DFT results

crystal  symmetry  method  remark  result
tetragonal CrCo2PdN  P4/mmm, No. 123  DFT-PBEsol  -  N(E) within ~0.2 eV of E_F 1.135 states/eV per atom; spin polarization near E_F 4.77 %; largest atomic spin magnetic moment 1.686 μ_B; magnetocrystalline anisotropy energy (positive for an easy axis) -0.051 meV atom⁻¹; magnetocrystalline anisotropy energy per unit volume (positive values favor an easy axis) -0.761 MJ/m³; orbital moment of the most magnetic element 0.025 μ_B
CuAlSe2  P42/m  SCAN  -  electron effective mass 0.52 m0
rhombohedral Au2CuSn4  R-3m, No. 166  MS-PBEl  doubtful: it includes the strain energy of another functional's geometry  E_f -0.18 eV atom⁻¹
monoclinic Pt4CoRhCu8  P2/m, No. 10  DFT-PBEsol  -  N(E) within ~0.4 eV of E_F 0.632 states/eV per atom; spin polarization near E_F -26.19 %; largest atomic spin magnetic moment 1.630 μ_B